formula; case; functional; remark; log10 of the site-normalized net reaction rate in s⁻¹ at 150 °C, with competing channels neglected; log10 of the site-normalized net reaction rate in s⁻¹ at 250 °C, with competing channels neglected; log10 of the site-normalized net reaction rate in s⁻¹ at 350 °C, with competing channels neglected
pristine Ru(0001); "reaction RuCpEt(CO)2 → C9H9O2Ru* + H* (by C-H scission; RuCpEt(CO)2 = dicarbonyl(cyclopentadienyl)(ethyl)ruthenium) at a full inhibitor layer of butanethiol (bound by BuSH → C4H9S* + ½ H2; 5.7 per nm²), at a gas pressure of 10 Pa, in a 1.57 nm² simulation cell"; transition-state theory on rev-vdW-DF2//r²SCAN+rVV10; "not checked against measurements; from a constrained structure, not a true saddle; the final products' energy is unknown; the inhibitors move aside, over an unknown barrier; with estimated vibrations"; -63.6; -52.1; -44.2